## MgP16Sr16Zn7 [P1]
HSEsol results
volume: 24.8 Å³/atom

## Na6Ni3MnSb2O12 [P2]
r2SCAN+U results
shear modulus: 71 GPa
Young's modulus: 176 GPa

## GeSeTe (10-1) [P21/m]
r2SCAN+rVV10 results
surface energy: 0.21 J/m2

## Ta6W5Ir [Immm]
r2SCAN+rVV10 results
bulk modulus: 272 GPa

## CuKLa2Se4 [Cmcm]
HSE06 results
calculated least direct gap: 1.88 eV
calculated band gap with spin-orbit coupling: 1.72 eV

## S31Si16Te [C2]
B3LYP results
calculated band gap with spin-orbit coupling: 3.91 eV
density: 2.23 g/cm³
energy above competing phases: 78 meV/atom

## Gd3NSe3 [Pnma]
r2SCAN results
remark: the magnetic order is undecided
magnetic moment: 1.00 μB/atom

## wurtzite indium(III) arsenide, Cl in an interstitial position
the study of a defect (r2SCAN+rVV10, against HSE06's band edges) results
defect's formation energy in mid-gap, under the growth that favours it: 2.08 eV
interstitial's formation energy in mid-gap, from its element: 0.37 eV